Q: What does transition-state theory on optB88-vdW//r²SCAN+rVV10 (no better than guessing on published processes) give for the initial uptake of HfI4 after the inhibitor 3-hexyne (100 Pa; a layer with a one-molecule gap in each cell wherever it stays) on bare W(110) against amorphous Si$_3$N$_4$ having 4.3 NH$_2$ and 4.3 NH sites per nm² (10 Pa precursor partial pressure) (remark: r2SCAN+rVV10 missed its lab check on sticking probabilities; first steps on ideal surfaces, not a film's selectivity; one patch of a glass that a learned potential made; the slab has a lower form; this approach missed its lab check on selectivity; uptake on Si3N4 may be too high; uptake on W(110) may be too high)?
A: The log10 of the ratio of the uptake rate on W(110) to that on Si$_3$N$_4$ at 150 °C is 0.0 and the log10 of the ratio of the uptake rate on W(110) to that on Si$_3$N$_4$ at 250 °C is -0.5.